Simulation summary

transformation of surface-bound Ti(NH2)I3 into surface-bound Ti(HI)(NH)I2 on the nitrogen/titanium-terminated (100) face of TiN by harmonic transition-state theory on r2SCAN+rVV10//rev-vdW-DF2 (remark: the same calculation in rev-vdW-DF2 missed its lab check on barriers) → decadic logarithm of the forward rate coefficient in s⁻¹ at 200 °C -12.4, decadic logarithm of the forward rate coefficient in s⁻¹ at 300 °C -7.8, decadic logarithm of the forward rate coefficient in s⁻¹ at 400 °C -4.5, log10 kr (s⁻¹) for the reverse reaction at 300 °C 11.1
CH3OH(ads) → CH3O(ads) + H(ads) on the Rh(111) surface by harmonic transition-state theory on RPBE//rev-vdW-DF2 → decadic logarithm of the forward rate coefficient in s⁻¹ at 200 °C 4.8, decadic logarithm of the forward rate coefficient in s⁻¹ at 300 °C 6.1, decadic logarithm of the forward rate coefficient in s⁻¹ at 400 °C 7.1, lg(k_rev/s⁻¹) at 300 °C, site-normalised, unit coverages 6.2, log10 of the reactive uptake coefficient per gas-surface collision at T = 300 °C -10.1
reaction N2* → 2 N* on Si-terminated HfSi(210) (axes b < c < a) by harmonic transition-state theory on optB88-vdW//rev-vdW-DF2 (remark: the same calculation in rev-vdW-DF2 missed its lab check on barriers) → decadic logarithm of the forward rate coefficient in s⁻¹ at 200 °C 3.9, decadic logarithm of the forward rate coefficient in s⁻¹ at 300 °C 5.2, decadic logarithm of the forward rate coefficient in s⁻¹ at 400 °C 6.1, lg(k_rev/s⁻¹) at 300 °C, site-normalised, unit coverages -10.7, log10 of the reactive uptake coefficient per gas-surface collision at T = 300 °C -3.6
splitting of chemisorbed CH2CHNH2 into adsorbed CHCHNH2 and a hydrogen adatom on Si-terminated NiSi2(111) by harmonic transition-state theory on RPBE//rev-vdW-DF2 → decadic logarithm of the forward rate coefficient in s⁻¹ at 200 °C 3.9, decadic logarithm of the forward rate coefficient in s⁻¹ at 300 °C 5.9, decadic logarithm of the forward rate coefficient in s⁻¹ at 400 °C 7.2, lg(k_rev/s⁻¹) at 300 °C, site-normalised, unit coverages 2.4, log10 of the reactive uptake coefficient per gas-surface collision at T = 300 °C -11.2
Ir(CH3C(O)CHC(CH2)O)(CO)2(ad) → Ir(CO)2(ad) + CH3C(O)CHC(CH2)O(ad) on IrAl(110) (Al/Ir termination) by harmonic transition-state theory on r2SCAN+rVV10//rev-vdW-DF2 (remark: the same calculation in rev-vdW-DF2 missed its lab check on barriers) → decadic logarithm of the forward rate coefficient in s⁻¹ at 200 °C 3.0, decadic logarithm of the forward rate coefficient in s⁻¹ at 300 °C 5.0, decadic logarithm of the forward rate coefficient in s⁻¹ at 400 °C 6.3, lg(k_rev/s⁻¹) at 300 °C, site-normalised, unit coverages 0.6
the reaction CH2CHCHCH2* → CH2CHCCH2* + H* on Mo(110) by harmonic transition-state theory on optB88-vdW//rev-vdW-DF2 (remark: the same calculation in rev-vdW-DF2 missed its lab check on barriers) → decadic logarithm of the forward rate coefficient in s⁻¹ at 200 °C 10.3, decadic logarithm of the forward rate coefficient in s⁻¹ at 300 °C 10.8, decadic logarithm of the forward rate coefficient in s⁻¹ at 400 °C 11.2, lg(k_rev/s⁻¹) at 300 °C, site-normalised, unit coverages 5.2, log10 of the reactive uptake coefficient per gas-surface collision at T = 300 °C 0.0
TiF2* dissociation into TiF* and F* on the Si-terminated C49-TiSi2(021) surface (a < c < b) by harmonic transition-state theory on optB88-vdW//rev-vdW-DF2 (remark: the same calculation in rev-vdW-DF2 missed its lab check on barriers; the surface itself rearranges) → decadic logarithm of the forward rate coefficient in s⁻¹ at 200 °C 6.6, decadic logarithm of the forward rate coefficient in s⁻¹ at 300 °C 7.8, decadic logarithm of the forward rate coefficient in s⁻¹ at 400 °C 8.6
the reaction CH2NH2* → CHNH2* + H* on Si-terminated TaSi2(10-12) by harmonic transition-state theory on RPBE//rev-vdW-DF2 → decadic logarithm of the forward rate coefficient in s⁻¹ at 200 °C 0.7, decadic logarithm of the forward rate coefficient in s⁻¹ at 300 °C 2.8, decadic logarithm of the forward rate coefficient in s⁻¹ at 400 °C 4.3
elementary step C2* → 2C* on the (111) facet of Ni by harmonic transition-state theory on RPBE//rev-vdW-DF2 → decadic logarithm of the forward rate coefficient in s⁻¹ at 200 °C -3.3, decadic logarithm of the forward rate coefficient in s⁻¹ at 300 °C -0.4, decadic logarithm of the forward rate coefficient in s⁻¹ at 400 °C 1.6, lg(k_rev/s⁻¹) at 300 °C, site-normalised, unit coverages 4.3
SiO* → O* + Si* on Co/Si-terminated CoSi(100) by harmonic transition-state theory on optB88-vdW//rev-vdW-DF2 (remark: the same calculation in rev-vdW-DF2 missed its lab check on barriers) → decadic logarithm of the forward rate coefficient in s⁻¹ at 200 °C 6.9, decadic logarithm of the forward rate coefficient in s⁻¹ at 300 °C 8.0, decadic logarithm of the forward rate coefficient in s⁻¹ at 400 °C 8.7, lg(k_rev/s⁻¹) at 300 °C, site-normalised, unit coverages 11.9, log10 of the reactive uptake coefficient per gas-surface collision at T = 300 °C 0.0
reaction Al(CH3)2* + RuCl2(CO)3* → Al(CH3)2Cl* + RuCl(CO)3* on the Al-terminated RuAl(100) surface by harmonic transition-state theory on rev-vdW-DF2 (remark: this method missed its lab check on barriers; close to its periodic image, so may depend on the cell's size; no saddle, as the path falls straight to the products) → log₁₀(k1/s⁻¹), forward step, per site with θ = 1 for each adsorbed reactant, T = 200 °C 13.0, log₁₀(k1/s⁻¹), forward step, per site with θ = 1 for each adsorbed reactant, T = 300 °C 13.1, log₁₀(k1/s⁻¹), forward step, per site with θ = 1 for each adsorbed reactant, T = 400 °C 13.1, lg(k_rev/s⁻¹) at 300 °C, site-normalised, unit coverages 3.1
the reaction MoO2(HBr)(NH)* → MoO2(NH)* + HBr* on Mo/N-terminated β-Mo2N(001) by harmonic transition-state theory on optB88-vdW//rev-vdW-DF2 (remark: the same calculation in rev-vdW-DF2 missed its lab check on barriers; only an estimate, as no saddle converged) → decadic logarithm of the forward rate coefficient in s⁻¹ at 200 °C 7.4, decadic logarithm of the forward rate coefficient in s⁻¹ at 300 °C 8.4, decadic logarithm of the forward rate coefficient in s⁻¹ at 400 °C 9.1, lg(k_rev/s⁻¹) at 300 °C, site-normalised, unit coverages 6.4